* Al₃Os₂ (No. 139), missing Os atom: DFT (PBEsol) (remark: the same calculation in r2SCAN missed its lab check on diffusion in compounds; uses lower magnetic states in which it wasn't relaxed) effective defect formation energy in the stoichiometric compound at 300 °C 1.85 eV
* dissociation of adsorbed Mo((CH₃)₃CN) into Mo* and (CH₃)₃CN* on Mo(110): optB88-vdW//rev-vdW-DF2 (remark: the same calculation in rev-vdW-DF2 missed its lab check; a bond is so stretched that an adsorbate may be little more than its pieces; a ligand is bound by another atom than usual; the saddle has no imaginary mode on a rigid slab; the barrier may be far too high, as the path may not begin at the reactant's lowest pose) intrinsic activation energy of the surface step, from the adsorbed reactant 0.59 eV
* amorphous indium zinc oxide with an atomic In:Zn ratio of 1:2, O atom (bonded to 2 In and 2 Zn at 2.04 to 2.13 Å) (the lower in coupling of 2 such), melt-quench model no. 2, without defects: HSE06 on r2SCAN geometries (remark: such values missed their lab check; a learned potential made the glass) NQCC C_Q for ¹⁷O 0.93 MHz
* hydroxylated (0001) surface of α-Al₂O₃ with a bridging OH density of 15.3 nm⁻², reaction O-AlEt2* + H2O → O-AlEt(OH)* + C2H6 (co-reactant's ligand exchange; following O-H* + AlEt3 → O-AlEt2* + C2H6; the grafted Al is bonded to one O and one OH of the surface), slab model with a 1.37 nm² lateral cell: rev-vdW-DF2//r2SCAN+rVV10 (remark: r2SCAN+rVV10 missed its lab check on barriers) transition-state energy relative to the adsorbed state 0.72 eV, E_TS − E(separated reactants) 0.07 eV, reverse barrier from the adsorbed products 2.05 eV
* hydroxylated m-ZrO₂(-111) with 4.5 bridging OH/nm², reaction [C2H3O2]* + Hf(NMe2)4 → NMe2* + [C2H3O2]Hf(NMe2)3* (Hf(NMe2)4 = tetrakis(dimethylamido)hafnium) at a full inhibitor layer of acetic acid (bound by AcOH + OH* → C2H3O2* + H2O; 4.5 per nm²), less one molecule per cell,, at a gas pressure of 10 Pa, in a 1.33 nm² simulation cell: transition-state theory on optB88-vdW//r2SCAN+rVV10 (remark: not checked against measurements; an unconfirmed saddle; in the adsorbed product the ligand only bridges to the surface; the product can fall back, so it assumes a further step that takes 1 s; with estimated vibrations) log10 of the net turnover frequency in s⁻¹ at 150 °C, neglecting competing reactions -14.0, log10 of the net turnover frequency in s⁻¹ at 250 °C, neglecting competing reactions -15.4, log10 of the net turnover frequency in s⁻¹ at 350 °C, neglecting competing reactions -16.4
* 4H-CSi (No. 186), Cd incorporated on the Si sublattice, at a hexagonal (h) Si lattice site, total spin moment 2 μB in the 0 charge state and 1 μB in the -1 charge state: DD-r2SCAN (remark: such barriers missed their lab check, and real ones can be far lower) Marcus hole-capture barrier, q = -1 0.47 eV
* Ruddlesden-Popper Sr2TiO4 with 2 La for Sr and 2 Al for Ti in 4 formula units, lowest arrangement found, stress-free, space group Pmma, the ideal Ruddlesden-Popper cell's axes a ≤ b, single domain at 0 K and fixed strain: r2SCAN+rVV10 with PBEsol's Born charges and ε∞ (remark: this method missed its lab check) dielectric constant along b between fields of ±1 MV/cm 26.2, induced dielectric polarization P_ind (E ∥ b, 1 MV/cm) 2.23 μC/cm2, charged energy density for a b-axis field of 1 MV/cm 1.11 J/cm³
* beta-Si3N4 (P63/m), C on Si's site next to P on Si's site, charge 0, spin 1/2, about C1 symmetry, nucleus: N with 1 C at 1.44 Å and 2 Si at 1.75 to 1.76 Å, 1.44 Å from the atom with the most spin: r2SCAN on HSE06 geometries ¹⁴N nuclear quadrupole coupling constant -3.43 MHz, spin density integrated over the atom's Voronoi cell 0.054 electrons
* reaction Ru(C6H6)(chd)* → Ru(cyclo[CCHCHCHCHCH])(chd)* + H* on Ru(0001) precovered with 1.3 C6H6 per nm², 1.59 nm² cell, chd: 1,3-cyclohexadiene: optB88-vdW//rev-vdW-DF2 (remark: this method puts whole depositions too far uphill) energy of reaction with all species adsorbed separately -2.27 eV
* wurtzite ZnO with Mg on 16.7% of the cation sites, stress-free, one quasi-random Zn40Mg8O48 cell, uniform polarization reversal through the layered hexagonal structure: r2SCAN+rVV10 (remark: not checked against measurements) energy barrier for polarization reversal 77.3 meV per formula unit, reaction energy of polarization switching, E_final − E_initial, without dopant rearrangement -0.1 meV per formula unit
* amorphous indium zinc oxide with an atomic In:Zn ratio of 1:3, Zn atom (bonded to 4 O; 2.64 Å from the defect) at interstitial H (charge -1; as a hydroxyl; nearest metals Zn at 2.2 Å, Zn at 2.3 Å, Zn at 2.4 Å, Zn at 2.6 Å and In at 2.8 Å): HSE06 on r2SCAN geometries (remark: such values missed their lab check; a learned potential made the glass; it may ionize in a larger cell; metals trap two of the electrons, and in HSE06 such forms are almost never as stable as charge +1) ⁶⁷Zn quadrupolar coupling constant C_Q 40.2 MHz
* gaseous Hf(OMe)4(AsH3), name: (arsine)tetramethoxohafnium: r2SCAN-D4//ωB97X-D3(BJ) (remark: not checked against measurements) vertical ionization potential 8.29 eV, adiabatic IP (cation undergoes rearrangement) 7.24 eV, electron affinity (adiabatic, anion rearranged) 0.26 eV, VDE of the anion after isomerisation 2.57 eV
* α-cristobalite SiO2(101) with 4.9 single silanols per nm², reaction O-AlEt2* + NH3 → O-AlEt(NH2)* + C2H6 (co-reactant's ligand exchange; following O-H* + AlEt3 → O-AlEt2* + C2H6; the grafted Al is bonded to one O and one OH of the surface), 1.63 nm² cell: transition-state theory on rev-vdW-DF2//r2SCAN+rVV10 (remark: r2SCAN+rVV10 missed its lab check on barriers) log10(rate/s⁻¹) per free site from the gas at 1 Torr, 200 °C 4.5, log10(rate/s⁻¹) per free site from the gas at 1 Torr, 300 °C 4.1, log10(rate/s⁻¹) per free site from the gas at 1 Torr, 400 °C 3.8, log10 of the rate constant in s⁻¹ from the adsorbed state at 100 °C 3.7, log10 of the rate constant in s⁻¹ from the adsorbed state at 200 °C 5.6, log10 of the rate constant in s⁻¹ from the adsorbed state at 300 °C 6.8
* amorphous InGaZnO4, O atom (bonded to 1 In and 2 Ga; 3.81 Å from the defect) at an O vacancy holding two H (charge 0; as one H on metal and a hydroxyl; the missing O was bonded to 3 In; nearest metals In at 2.0 Å, In at 2.1 Å, In at 2.3 Å, Zn at 3.0 Å and Zn at 3.2 Å): r2SCAN meta-GGA (remark: not checked against measurements; a learned potential made the glass; it may ionize in a larger cell; includes a lasting rearrangement of the glass; with the core hole its sign may differ) initial-state contribution to the O 1s binding energy shift from the average over O atoms in the defect-free film 0.28 eV, initial-state chemical shift of the O 1s XPS binding energy from the same atom's defect-free value -0.04 eV
* gaseous HfF4(PH3)⁻, doublet, anion of: tetrafluoro(phosphine)hafnium: ωB97X-D3(BJ) stockholder (Hirshfeld) charge on Hf 0.55 e, algebraically smallest Hirshfeld charge of an individual fluorine atom -0.35 e, highest Hirshfeld charge on any F atom -0.34 e, Hirshfeld charge on PH3 -0.17 e, Hirshfeld spin on Hf 0.41, minimum Hirshfeld spin population on any F atom 0.01
* cleavage of the Si–O bond in Si(OSiH₃)₂(CH₃)-OSiH₃, a molecular model of low-k organosilicate glass, by the NH₂O⁻ ion in water, 3 additional explicit water molecules, 1 M etchant, associative mechanism: ωB97M-V/SMD//B3LYP-D4 (remark: this method missed its lab check) ΔG‡ at 25 °C (maximum rise in G from the reactants or any prior minimum) 42.8 kJ mol⁻¹, log10 of the Eyring rate constant per bond (s⁻¹) at 25 °C and 1 M etchant 5.3, Eyring log(k_2/M⁻¹ s⁻¹) per bond at 25 °C and infinite dilution 5.3
* diamond cubic Si (Fd-3m), Ga on Si's site next to interstitial C, net spin 1 μB at charge 0 and 0 μB at charge -1, in a metastable form at charge -1: HSE06 hybrid DFT (remark: such values missed their lab check) reorganisation energy λ for q = 0, starting at the q = -1 equilibrium geometry 0.08 eV, S (q = 0, from the q = -1 geometry) 2.4, effective phonon energy at charge 0, 0/-1 configuration coordinate 33 meV, reorganisation energy λ for q = -1, starting at the q = 0 equilibrium geometry 0.08 eV, S (q = -1, from the q = 0 geometry) 2.3, effective phonon energy at charge -1, 0/-1 configuration coordinate 34 meV
* C (No. 227), divacancy (V2), most stable geometry for each charge state: DD-r2SCAN (remark: the spin is unsure) relaxation volume for q = -1, E_F at the VBM 0.1 Å³, relaxation volume in charge state -1 with the Fermi level at the conduction band minimum -0.8 Å³, lower bound over defect orientations of the formation energy change per unit tensile biaxial strain in the (001) plane, charge -1, Fermi level at VBM -43 meV/%, biaxial strain coefficient of the defect formation energy ((001) plane, tensile positive), highest value over all orientations, charge state -1, Fermi energy at the valence-band edge 17 meV/%, rate of change of the formation energy with uniaxial-stress tensile strain along [110], q = -1, Fermi energy at the valence band edge, lowest value over orientations -58 meV/%, maximum strain derivative of the defect formation energy over orientations, uniaxial tension along [110], charge state -1, Fermi level at the VBM 20 meV/%
* monoclinic HfO₂ (No. 14), N interstitial, μ_tot(q = 0) = 1 μB, μ_tot(q = -1) = 0 μB: HISS (remark: such barriers missed their lab check, and real ones can be far lower) classical thermal barrier for electron capture from the 1D configuration-coordinate model, starting charge state 0 0.55 eV, E_b (Marcus), electron capture, q = 0 0.32 eV
* Cu ad-cluster of 5 atoms on Cu(111), unreacted with the surface: DFT (PBEsol) (remark: the same calculation in r2SCAN+rVV10 missed its lab check) energy of the heaped or upright form less the flat-lying form 0.55 eV
* amorphous Ga-Zn oxide (Ga:Zn = 2:1), Zn atom (bonded to 4 O; 3.81 Å from the defect) at an O vacancy holding two H (charge 0; as two H on metals; the missing O was bonded to 3 Ga; nearest metals Ga at 1.6 Å, Ga at 2.2 Å, Ga at 3.1 Å, Zn at 3.2 Å and Ga at 3.3 Å): r2SCAN meta-GGA (remark: not checked against measurements; a learned potential made the glass; with the core hole its sign may differ) initial-state contribution to the Zn 1s binding energy shift from the average over Zn atoms in the defect-free film -0.14 eV, initial-state chemical shift of the Zn 1s XPS binding energy from the same atom's defect-free value -0.04 eV
* gas-phase reaction GaMe3(NHMe2) → GaMe3 + HNMe2: PBE0-D3(BJ) R(Ga-N_LG) in the reactant, LG = leaving group 2.177 Å, Wiberg-Mayer bond order to the leaving group (total) 0.39, relaxed bond force constant k_relaxed for the bond that dissociates 73 N/m, Σq_Bader over the atoms of the leaving ligand, reactant state 0.11 e, electronic dissociation energy to unrelaxed fragments 109 kJ mol⁻¹
* NZr (No. 225), freestanding 0.78-nm-diameter nanowire oriented along the [100] direction, 18 atoms per unit cell, composition Zr₉N₉: PBEsol + non-self-consistent spin-orbit coupling on rescaled r2SCAN geometries density of states at the Fermi level 0.387 states/(eV atom)
* gas-phase reaction e + Ni(CO)(PH₃) → CO⁺ + Ni(PH₃) + 2e: ωB97M-V//ωB97X-D3(BJ) (remark: not checked against measurements) 0 K thermochemical threshold energy 16.17 eV